DFT results

Crystal  Symmetry  Theory  E$_{f}$ [eV per atom]
rhombohedral Ta$_{3}$Ru$_{8}$Al$_{3}$Sn$_{2}$  R$\bar{3}$m, rhombohedral  r²SCAN+rVV10  -0.64